r2SCAN+rVV10 with HSE06 band edges run on vertical InSe/GaS heterostructure of monolayers finished: electron barrier from GaS into InSe = -0.528 eV